Task: estimate the DFT (PBEsol) result for Ni4Pd13Sn3 [P4/mmm].
Answer: modulus of rigidity (G) 64 GPa and tensile modulus 172 GPa

Task: estimate the DFT (r2SCAN) result for CdZnSb2 [P2_1/m].
Answer: modulus of rigidity (G) 19 GPa and tensile modulus 48 GPa

Task: estimate the r2SCAN+U result for Ca4Cu2Fe2O9 [Pmc2_1].
Answer: modulus of rigidity (G) 57 GPa and tensile modulus 151 GPa

Q: What does DFT (r2SCAN) give for Mn2Fe2AlB4 [Immm]?
A: The modulus of rigidity (G) is 153 GPa and the tensile modulus is 359 GPa.

Q: What does DFT (r2SCAN) give for O3-type NaCrS2 [R-3m]?
A: The modulus of rigidity (G) is 43 GPa and the tensile modulus is 107 GPa.

Q: What does r2SCAN+rVV10 give for alpha-RhBi4?
A: The modulus of rigidity (G) is 15 GPa and the tensile modulus is 41 GPa.

Q: What does DFT (r2SCAN) give for VCrAl [P3m1]?
A: The modulus of rigidity (G) is 76 GPa and the tensile modulus is 185 GPa.

Q: What does r2SCAN+U give for Fe17O24 [Pm]?
A: The modulus of rigidity (G) is 57 GPa and the tensile modulus is 155 GPa.

Task: estimate the DFT (r2SCAN) result for MgZr2O5 [C2/m].
Answer: modulus of rigidity (G) 78 GPa and tensile modulus 198 GPa

Q: What does DFT (r2SCAN) give for AlBO3 [C2/m]?
A: The modulus of rigidity (G) is 149 GPa and the tensile modulus is 366 GPa.

Task: estimate the DFT (r2SCAN) result for nickeline (NiAs).
Answer: modulus of rigidity (G) 58 GPa and tensile modulus 154 GPa

Q: What does DFT (r2SCAN) give for NaBiReTcO6 [R3]?
A: The modulus of rigidity (G) is 63 GPa and the tensile modulus is 165 GPa.